Simulation summary

| Crystal | System | Method | Remark | Result |
|---|---|---|---|---|
| Si–N bond cleavage by aqueous NH₂O⁻ in the silicon nitride cluster model SiF₃-N(SiH₃)₂ | with 3 extra explicit water molecules and 1 M etchant, via an associative route | ωB97M-V/SMD//B3LYP-D4 | this method missed its lab check; no saddle was found, so a constrained structure stands in for it; in ωB97M-V/SMD it lies below a neighboring minimum, so is no barrier from that side | free energy of the Si–N bond-forming transition state TS1 relative to the isolated reactants at 25 °C 31.0 kJ/mol |
| amorphous In-Ga-Zn oxide (In:Ga:Zn = 2:1:1) | Ga atom (bonded to 4 O and 1 H; to 4 O without the defect; 1.78 Å from the defect) at an O vacancy holding two H (charge +2; as one H on metal and a hydroxyl; the missing O was bonded to 2 Ga and 1 Zn; nearest metals Ga at 1.8 Å, Ga at 1.9 Å, Zn at 2.1 Å, Ga at 2.5 Å and Ga at 3.7 Å) | r²SCAN | not checked against measurements; a learned potential made the glass; without the cell's charged background, about 0.2 eV higher per unit of positive charge; with the core hole its sign may differ | initial-state contribution to the Ga 1s binding energy shift from the average over Ga atoms in the defect-free film 0.64 eV; initial-state gallium 1s core-electron binding energy minus that of the same atom without the defect 0.35 eV |
| gas-phase ion-pair formation e⁻ + Sb(SiMe3)3 → Sb(SiMe3)2⁻ + SiMe3⁺ + e⁻ | - | B2GP-PLYP-D3(BJ)//ωB97X-D3(BJ) | not checked against measurements | reaction threshold energy from thermochemistry at 0 K 7.24 eV |
| Ni(tmeda)(C2H4)Cl adsorbed on Ni(111) | tmeda: tetramethylethylenediamine | rev-vdW-DF2 | some starts fell apart, so it may be short-lived | largest C-N bond length inside the adsorbate 1.49 Å; adsorbate Ni–Cl bond length 2.40 Å |